compound; symmetry; case; theory; result
Sc4HfRu; P4/mmm; -; PET-MAD-S 1.6 (machine-learned potential); formation energy per atom -0.22 eV per atom
ScPt2Ga4; R-3m; -; DFT-r2SCAN; theoretical band gap 0.00 eV
Pb2Sn2CdTe5; P3m1; -; SevenNet-l3i5 (machine-learned potential); atomic volume 35.1 A^3/atom
Zr6Si2Al; P-62m; on the lattice of Zr6Ga2Al; DFT-HSE06; theoretical band gap 0.00 eV
MgLuAlO4; Imma; +1% uniaxial strain along [010]; DFT-PBEsol; theoretical minimum vertical band gap 3.051 eV
IrPt2Al2; C2/m; -; DFT-PBEsol; "electronic density of states near the Fermi level (within about 0.4 eV) 0.240 states/eV per atom; highest zone-center phonon frequency of the computed cell 411.4 1/cm"
ordered Sc0.25Al0.75N; R3m; -0.75% biaxial strain in the (0001) plane; DFT-HSE06; theoretical minimum vertical band gap 4.497 eV
Sc4NSe3; Cmmm; -; DFT-PBEsol; "lowest optical phonon frequency at Γ (imaginary shown as negative) 107.6 1/cm; e-ph coupling constant 0.294; electronic mean free path at T = 300 K 5.388 nm"